* rhombohedral Al2Cu2Ni in R3m, gallium at the aluminum position (Ga_Al) (next to 6 Al and 6 Cu), 1-in-14 replacement: HSE06 substitution energy 0.14 eV
* BaPtZn3 in I4mm, Ag substituting for Zn (5-fold site), 1 in 15: HSE06 substitution energy 0.04 eV
* cubic Ti4P3 in I-43d, sulfur at the phosphorus position (S_P), 1-in-12 replacement: LDA (remark: doubtful: it includes the strain energy of another functional's geometry) substitution energy -0.27 eV
* tetragonal Co2MgB2 in I4/mmm, indium at the magnesium position (In_Mg), 1-in-5 replacement: HSE06 (remark: doubtful: it includes the strain energy of another functional's geometry) substitution energy 1.00 eV
* tetragonal La4Si2Sb in I-42d, germanium at the silicon position (Ge_Si), 1-in-8 replacement: r²SCAN substitution energy -0.48 eV
* monoclinic Al7Ag2Y3 in C2/m, nickel at the aluminum position (Ni_Al) (6-fold site), 1-in-21 replacement: r²SCAN substitution energy 0.03 eV
* orthorhombic Ga2GeO5 in Pnnm, tin at the gallium position (Sn_Ga) (6-fold site), 1-in-8 replacement: PBEsol+D3(BJ) (remark: doubtful: it includes the strain energy of another functional's geometry) substitution energy 1.63 eV
* orthorhombic Ga4AgSr2Ge3 in C222, silicon at the germanium position (Si_Ge) (4-fold site), 1-in-9 replacement: MACE-MPA-0 (machine-learned potential) (remark: doubtful) substitution energy 0.31 eV
* Mg6ZnGa in Fmmm, In substituting for Mg (next to 2 Ga, 8 Mg and 2 Zn), 1 in 24: PBEsol (remark: doubtful: it relaxed to a cell whose proportions differ from the given one's by over 8%) substitution energy -0.11 eV
* rhombohedral MoSr3O6 in R-3, scandium at the strontium position (Sc_Sr), 1-in-12 replacement: PBEsol substitution energy -0.48 eV
* Hf3SnS8 in P2/m, V substituting for Hf (site 1 of 2), 1 in 6: r2SCAN+D3(BJ) substitution energy 2.84 eV
* MnNi3 in P63/mmc, Fe substituting for Mn, 1 in 6: HSE06 (remark: doubtful: the cells may be in different spin or electronic states, so their differences needn't come from the stated change) substitution energy -0.37 eV
* Sn4Ge5Si7 in Cm, P substituting for Si (site 1 of 7), 1 in 14: HSE06 (remark: doubtful: it includes the strain energy of another functional's geometry) substitution energy 0.39 eV
* orthorhombic Zn3PtY2 in Pmm2, cadmium at the zinc position (Cd_Zn) (next to 2 Pt and 1 Zn), 1-in-24 replacement: HSE06 (remark: doubtful: it includes the strain energy of another functional's geometry) substitution energy 0.51 eV
* AgAlSTe in I212121, Se substituting for Te, 1 in 8: HSE06 (remark: doubtful: it includes the strain energy of another functional's geometry) substitution energy -0.62 eV
* trigonal Pt3HfSe5Te3 in P3m1, sulfur at the tellurium position (S_Te) (site 2 of 3), 1-in-9 replacement: PET-MAD-S 1.6 (machine-learned potential) (remark: doubtful: it includes the strain energy of another functional's geometry) substitution energy -1.34 eV
* Y7Ga3N2 in P2/m, Hg substituting for Ga (12-fold site), 1 in 6: r²SCAN substitution energy 0.14 eV
* hexagonal GaRhMg2 in P6_3/mmc, aluminum at the gallium position (Al_Ga), 1-in-8 replacement: GAM (remark: doubtful: it includes the strain energy of another functional's geometry) substitution energy 0.47 eV
* monoclinic ZrYBa2O6 in C2/m, chlorine at the oxygen position (Cl_O) (5-fold site), 1-in-18 replacement: HSE06 substitution energy -1.13 eV
* trigonal NbSi2 in P3_112, zirconium at the niobium position (Zr_Nb), 1-in-9 replacement: PBEsol substitution energy 0.06 eV
* trigonal Al3Pt2 in P-3m1, vanadium at the aluminum position (11-fold site), 1-in-27 replacement: r2SCAN+rVV10 (remark: doubtful: it includes the strain energy of another functional's geometry) substitution energy 1.61 eV
* tetragonal Au4LaBa in I-4m2, zinc at the gold position (Zn_Au) (site 1 of 2), 1-in-20 replacement: PBEsol substitution energy 0.16 eV
* Y2Ni4ZnAs3 in C222, Au substituting for Ni (site 2 of 3), 1 in 12: r²SCAN substitution energy 0.99 eV
* tetragonal RuV5Ge2 in P-4m2, copper at the ruthenium position (Cu_Ru), 1-in-4 replacement: r²SCAN substitution energy 2.05 eV
* chalcopyrite-type CuPN2, indium at the copper position (In_Cu), 1-in-8 replacement: r²SCAN (remark: doubtful) substitution energy 3.79 eV
* trigonal Al2In4P3As3 in P3m1, silicon at the aluminum position (Si_Al) (site 1 of 2), 1-in-8 replacement: r2SCAN+rVV10 substitution energy 2.00 eV
* Sr2Bi2O2Se3 in C2/m, S substituting for Se (10-fold site), 1 in 9: PBEsol substitution energy -0.19 eV
* hexagonal Ru3DyB2 in P6/mmm, carbon at the boron position (C_B), 1-in-12 replacement: PBEsol substitution energy 0.89 eV
* zincblende BeS, silicon at the beryllium position (Si_Be), 1-in-27 replacement: WC (remark: doubtful: it includes the strain energy of another functional's geometry) substitution energy 4.67 eV
* tetragonal CoTa2 in I4/mcm, tin at the cobalt position (Sn_Co), 1-in-8 replacement: LDA (remark: doubtful: it includes the strain energy of another functional's geometry) substitution energy 1.91 eV
* tetragonal Mg3BN3 in P4/mmm, lutetium at the magnesium position (Lu_Mg) (4-fold site), 1-in-12 replacement: r²SCAN substitution energy -0.88 eV
* trigonal GaNaSi in P-3m1, magnesium at the sodium position (Mg_Na), 1-in-18 replacement: vdW-DF-cx (remark: doubtful: it includes the strain energy of another functional's geometry) substitution energy 0.81 eV